First-principles data

r2SCAN+rVV10 gives a (100) slab of Mn1 Sb2 Sr1 [No. 129] (Mn1 Sb2 Sr1 termination above Mn1 Sb2 Sr1) a surface energy γ of 0.83 J m-2.